compound, system, functional, remark, C_Q(¹⁷O) [MHz]
amorphous Ga-Zn oxide (Ga:Zn = 5:1), "O atom (bonded to 2 Ga and 1 Zn; 3.28 Å from the defect) at interstitial H (charge +1; as a hydroxyl; nearest metals Ga at 2.4 Å, Zn at 2.5 Å, Zn at 2.5 Å, Ga at 2.6 Å and Ga at 2.8 Å)", HSE06 on r2SCAN geometries, "such values missed their lab check; a learned potential made the glass; the sign means little, as η is near 1", -3.89
a-GaZnO (Ga:Zn = 1:1), "O atom (bonded to 1 Ga and 2 Zn; 2.42 Å from the defect) at an O vacancy (charge +2; the missing O was bonded to 2 Ga and 1 Zn; nearest metals Zn at 1.8 Å, Ga at 2.0 Å, Ga at 2.4 Å, Ga at 3.0 Å and Zn at 3.2 Å)", LAK on r2SCAN geometries, such values missed their lab check; a learned potential made the glass, 4.77
InGaZnO4 quenched into the amorphous state at 3 K ps⁻¹, "O atom (bonded to 2 In and 1 Ga; 3.02 Å from the defect) at an O vacancy (charge 0; the missing O was bonded to 2 In and 2 Zn; nearest metals In at 1.9 Å, In at 1.9 Å, Zn at 2.2 Å, Zn at 2.3 Å and Ga at 3.4 Å)", HSE06 on r2SCAN geometries, such values missed their lab check; a learned potential made the glass, 5.34
amorphous In-Ga-Zn oxide (In:Ga:Zn = 1:4:1), "O atom (bonded to 3 Ga; 3.02 Å from the defect) at an O vacancy holding two H (charge 0; as two H on metals; the missing O was bonded to 1 In, 1 Ga and 1 Zn; nearest metals Zn at 2.1 Å, Ga at 2.2 Å, In at 2.6 Å, Ga at 2.8 Å and Zn at 3.1 Å)", LAK on r2SCAN geometries, such values missed their lab check; a learned potential made the glass, 3.68
a-InZnO (In:Zn = 2:1), "O atom (bonded to 3 In; 2.93 Å from the defect) at an O vacancy (charge 0; the missing O was bonded to 2 In and 1 Zn; nearest metals In at 1.5 Å, In at 1.9 Å, Zn at 2.1 Å, Zn at 3.6 Å and In at 3.6 Å)", HSE06 on r2SCAN geometries, such values missed their lab check; a learned potential made the glass; includes a lasting rearrangement of the glass, 4.71
"In-Ga-Zn oxide (amorphous, 1:2:1 metal atomic ratio)", "O atom (bonded to 1 In and 2 Ga at 1.85 to 2.16 Å), defect-free, melt-quenched sample 7", HSE06 on r2SCAN geometries, such values missed their lab check; a learned potential made the glass, 5.97
a-InGaO (In:Ga = 3:1), "O atom (bonded to 3 In and 1 Ga; 3.12 Å from the defect) at interstitial H (charge +1; as a hydroxyl; nearest metals In at 2.5 Å, In at 2.7 Å, In at 2.9 Å, In at 3.0 Å and In at 3.1 Å)", HSE06 on r2SCAN geometries, such values missed their lab check; a learned potential made the glass, 1.70
"In-Ga-Zn oxide (amorphous, 1:3:6 metal atomic ratio)", "O atom (bonded to 1 Ga and 3 Zn; 3.83 Å from the defect) at interstitial H (charge +1; as a hydroxyl; nearest metals Zn at 2.3 Å, Zn at 2.4 Å, Zn at 2.5 Å, Ga at 2.8 Å and Zn at 2.8 Å)", LAK on r2SCAN geometries, such values missed their lab check; a learned potential made the glass, -2.91